Simulation summary

AM05 gives Zn substituting for Au in Au2Cu in P-3m1 (1 in 18) a near-Fermi-level density of states (DOS, window half-width ≈ 0.4 eV) of 0.284 states/eV per atom.